tetragonal Cu2AlGaTe4 [I-4] | PBEsol+D3 (remark: doubtful: it includes the strain energy of another functional's geometry) | energy of mixing ΔE_mix (reference states: CuAlTe2 and CuGaTe2, both in space group I-42d) 0.558 meV per atom